Simulation summary

K3NbO3(O2) (Pnma) | DFT-r2SCAN | volume: 18.0 Å3/atom